When a neutral N vacancy in SrHf4N6 (C2/m) (N-rich) is calculated with r2SCAN, the formation energy E_f is 1.13 eV. We ran r2SCAN on a neutral vacant O site in rhombohedral CaSnO3 (calcium tin oxide) (R-3) (μ_O at the O-rich limit) and found that its formation energy E_f is 4.76 eV. We ran HSE06 on a neutral O vacancy in Na2SnO3 (C2/c) (O-rich) and found that its formation energy E_f is 4.59 eV. When a neutral vacant B site in orthorhombic CdAlBO4 (Pnma) (μ_B at the B-rich limit) is calculated with r2SCAN+rVV10, the formation energy E_f is 9.69 eV.